PET-MAD-S 1.6 (machine-learned potential) predicts that Cd3BeTe3S [Cm, #8] (remark: without LO-TO splitting) has an ω_max(Γ) of 505 cm^-1.
PET-MAD-S 1.6 (machine-learned potential) gives AlZr2Hf [I4/mmm, #139] a bulk modulus K of 94 GPa.